With r2SCAN+rVV10, we obtain for a surface Ti atom (bonded to 7 Si, and to Ga of the adsorbate; level with the adsorbate-free surface's top heavy atom) beside reacted GaEt3 (split into C4H10Ga (on Si and Ti) and C2H5 (on Si and Ti)) on clean C54 TiSi2(001) surface (coverage 0.64 × 10¹⁴ cm⁻²) (remark: the thin slab distorts; the surface is metastable, as it has a lower form; other products may be lower) a minimum bond distance r_min(Ti–Si) of 2.54 Å, a longest Ti-Si bond distance of 2.91 Å and a surface–adsorbate Ti–Ga bond length of 2.77 Å.